Computed values

Within mTASK, tetragonal At$_{2}$Zn [I-42d] is found to have an electron effective mass of 0.41 m0. monoclinic Co$_{2}$P$_{2}$SSe [P2$_{1}$] was studied in r2SCAN+rVV10 (remark: doubtful), where its electron effective mass equals 3.56 m0. monoclinic CdCl$_{6}$V$_{2}$ [C2/m] was studied in SOGGA (remark: not the ground state), where its electron effective mass equals 0.56 m0. tetragonal Ag$_{2}$BaS$_{4}$Si [I-42m] was studied in MS1, where its electron effective mass equals 0.26 m0. Within r²SCAN, monoclinic Ba$_{2}$Cd$_{2}$Cu$_{2}$S$_{5}$ [C2/m] is found to have an electron effective mass of 0.27 m0. tetragonal BaIn$_{2}$Te$_{4}$ [P4/nbm] was studied in GGA-PBEsol (remark: doubtful), where its electron effective mass equals 0.24 m0. rhombohedral Cl$_{2}$InK [R-3m] was studied in PBEsol+D3(BJ) (remark: doubtful: it relaxed to a cell whose proportions differ from the given one's by over 8%), where its electron effective mass equals 0.46 m0. tetragonal SiTe$_{4}$Zn$_{2}$ [I-42m] was studied in LAK, where its electron effective mass equals 0.65 m0. Within mBJ, CdHgZnSe3 [P3m1] is found to have an electron effective mass of 0.13 m0. Within DFT-LDA, monoclinic Pb$_{2}$STe$_{3}$Zn$_{2}$ [Pm] (remark: doubtful: the gap is so narrow that the bands may be inverted) is found to have an electron effective mass of 0.11 m0. tetragonal GaKSe$_{2}$ [I4/mcm] was studied in MS-PBEl, where its electron effective mass equals 0.44 m0. orthorhombic AsBePSn [I2$_{1}$2$_{1}$2$_{1}$] was studied in HSE03, where its electron effective mass equals 0.31 m0.